Calculated properties

| Compound | Symmetry | Functional | Formation energy [eV per atom] |
|---|---|---|---|
| SnPb4Se5 | R-3m, No. 166 | PET-MAD-S 1.6 (machine-learned potential) | -0.63 |
| Cu2C2N2SeS | P3m1, No. 156 | DFT-r2SCAN | 0.15 |